{"formula": "β-Si3N4(0001) with 6.0 Si-H and 6.0 NH per nm²", "case": "reaction Si-H* + SiMe3(NMe2) → Si-SiMe3* + HNMe2 (SiMe3(NMe2) = (dimethylamino)trimethylsilane), 1.50 nm² cell", "xc": "optB88-vdW//r²SCAN+rVV10", "remark": "not checked against measurements", "E(adsorbed products) − E(separated reactants) [eV]": -0.06, "ΔE_r for non-interacting reactants going to non-interacting products [eV]": 0.46, "energy required to desorb the gaseous product [eV]": 0.53}
{"formula": "bare Ru(0001)", "case": "reaction Ru(EtCp)(NC4H4) → C11H12NRu* + H* (by C-H scission; Ru(EtCp)(NC4H4) = (ethylcyclopentadienyl)(pyrrolyl)ruthenium) at a full inhibitor layer of butanethiol (bound by BuSH → C4H9S* + ½ H2; 5.7 per nm²), less one molecule per cell,, 1.57 nm² cell", "xc": "optB88-vdW//r²SCAN+rVV10", "remark": "not checked against measurements", "E(adsorbed products) − E(separated reactants) [eV]": -0.24}
{"formula": "a-SiO2 with 4.1 F/nm²", "case": "reaction aniline → NHPh* + H* (by N-H scission, opening one of the surface's Si-O bonds), in-plane cell area 1.45 nm²", "xc": "ωB97M-V//r²SCAN+rVV10", "remark": "not checked against measurements; one patch of a glass that a learned potential made; the slab has a lower form", "E(adsorbed products) − E(separated reactants) [eV]": -0.33}
{"formula": "reaction Ir(Me-amd)(CO)2* → Ir(Me-amd)(CO)* + CO* on Ir(111)", "case": "Me-amd: N,N'-dimethylacetamidinate", "xc": "optB88-vdW//rev-vdW-DF2", "remark": "this method puts whole depositions too far uphill", "energy change of the surface reaction, each species adsorbed on its own [eV]": -0.37}